DFT results

Task: estimate the r2SCAN+rVV10 result for a substrate-free ZrO$_2$ film with a thickness of 5 cation layers, cut parallel to the (111) plane of the polar Pca21 crystal (polar direction c, 46 Å² surface cell with 1 H⁺ attached to the negative face and 1 NH$_2$⁻ to the positive face) (remark: the same calculation in HSE06 missed its lab check; sensitive to the arrangement of H; the k-mesh can miss a band edge).
Answer: ionisation energy (from the bulk band edge, polarization's positive face) 6.53 eV and ionisation energy (from the bulk band edge, polarization's negative face) 6.47 eV

Q: What does one-shot HSE06 on r2SCAN+rVV10 orbitals and geometries give for a substrate-free Hf$_{0.5}$Zr$_{0.5}$O$_2$ film with a thickness of 8 cation layers, cut parallel to the (111) plane of the polar Pca21 crystal (spontaneous polarization along c, Hf/Zr/Hf/Zr plane sequence, top and bottom surfaces each with 4 H$_2$O added per 45 Å²) (remark: this method missed its lab check; some molecules are loosely bound and turn easily; sensitive to the arrangement of H; the k-mesh can miss a band edge)?
A: The ionisation energy (from the bulk band edge, polarization's positive face) is 5.29 eV and the ionisation energy (from the bulk band edge, polarization's negative face) is 9.63 eV.

Task: estimate the r2SCAN+rVV10 result for a substrate-free HfO$_2$ film with a thickness of 2 cation layers, cut parallel to the (111) plane of the polar Pca21 crystal (polar direction c, 45 Å² surface cell with 1 H⁺ attached to the negative face and 1 OH⁻ to the positive face) (remark: not checked against measurements; sensitive to the arrangement of H; the k-mesh can miss a band edge).
Answer: ionisation energy (polarization's positive face) 7.06 eV, ionisation energy (polarization's negative face) 6.29 eV, electron affinity (polarization's positive face) 2.53 eV, electron affinity (polarization's negative face) 1.76 eV and computed band gap (counting any surface states) 4.5 eV